[r²SCAN+rVV10] monoclinic AlCsS4Th (#11): hole mass (along b) = 0.29 m_e, hole mass (along a) = 3.0 m_e
[r²SCAN] monoclinic Ag4Sn7Sr3 (#12): mean Bader basin volume (Sr) = 20.2 Å³, mean Bader basin volume (Ag) = 24.8 Å³, mean Bader basin volume (Sn) = 29.5 Å³
[r²SCAN] monoclinic Fe2IrNi3 (#11): mean Bader basin volume (Fe) = 10.1 Å³, mean Bader basin volume (Ni) = 11.1 Å³, mean Bader basin volume (Ir) = 17.3 Å³
[r²SCAN] tetragonal AgGd5S8 (#82): other spins edge below the valence band top = 0.01 eV, other spins edge above the conduction band bottom = 0.14 eV